We ran rev-vdW-DF2 on an ordered monolayer of the phosphonic acid C11H25O4P (R-PO(OH)2 → RPO3H* + ½ H2, R = 11-hydroxyundecyl) on pristine (111) facet of Ni (packing density 3.85 molecules/nm², 1 per supercell) (remark: not checked against measurements) and found that its SAM formation energy per molecule vs the unfunctionalized surface and gas-phase precursor (negative if exothermic) is -2.29 eV, its grafting energy per unit area from the vapour onto the ungrafted surface (negative = favourable) is -8.8 eV/nm² and its surface work function prior to functionalisation is 5.37 eV.

When an ordered monolayer of the amine C6H7N (R-NH2 → RNH2*, R = phenyl) on clean (-111) surface of monoclinic ZrO2 (packing density 4.51 molecules/nm², 2 per supercell) is calculated with optB88-vdW on rev-vdW-DF2 geometries (remark: not checked against measurements), the SAM formation energy per molecule vs the unfunctionalized surface and gas-phase precursor (negative if exothermic) is -1.40 eV.